First-principles data

According to DFT-r2SCAN, P on O's site in monoclinic HfO2 in P21/c (on the O site with 3 Hf neighbours at a mean 2.08 Å, net spin 0 μB at charge +3 and 1 μB at charge +2, in a metastable form at charge +3) (remark: it has rearranged away from the named sites; one charge is never the lowest (negative U); one vibration describes it poorly; the host also self-traps holes; such barriers missed their lab check, and real ones can be far lower) has a classical thermal barrier for hole capture from the 1D configuration-coordinate model, starting charge state +2 of 0.06 eV and a hole capture barrier from Marcus theory (initial charge state +2) of 0.04 eV.